When a (100)-oriented film of BaNi2Si (slab thickness of about 10 Å) is calculated with optPBE-vdW, the work function Φ is 3.02 eV. When LiO2Cl (P42/ncm) is calculated with evGW0@r²SCAN, the theoretical Eg (direct) is 6.708 eV.